DFT results

wurtzite gallium nitride, complex formed by the H interstitial and Ga-site Li (Hᵢ–Li_Ga), charge +1, spin 1, about Cs symmetry, nucleus: Ga with 4 N at 1.93 to 1.95 Å, 1.95 Å from the atom with the most spin, mean of 2 alike, the higher in isotropic coupling's size of 2 such
functional: DFT-HSE06
quadrupole coupling eQVzz/h of ⁶⁹Ga: 14.6 MHz
field-gradient asymmetry η: 0.09
net spin on the atom (in its Voronoi cell): -0.006 electrons
net s spin on the atom (in its PAW sphere): -0.006 electrons
net p spin on the atom (in its PAW sphere): -0.010 electrons
net d spin on the atom (in its PAW sphere): 0.010 electrons

beta-gallium oxide, complex formed by Ga-site Hf and Ga-site Be (Hf_Ga–Be_Ga), charge +1, spin 1/2, on the Ga site with 4 O at a mean 1.84 Å and the Ga site with 6 O at a mean 2.00 Å, about C1 symmetry, nucleus: Ga with 6 O at 1.91 to 2.11 Å, 2.11 Å from the atom with the most spin
functional: DFT-HSE06
quadrupole coupling eQVzz/h of ⁶⁹Ga: 23.1 MHz
field-gradient asymmetry η: 0.12
net spin on the atom (in its Voronoi cell): -0.006 electrons
net s spin on the atom (in its PAW sphere): -0.003 electrons
net p spin on the atom (in its PAW sphere): -0.006 electrons
net d spin on the atom (in its PAW sphere): -0.001 electrons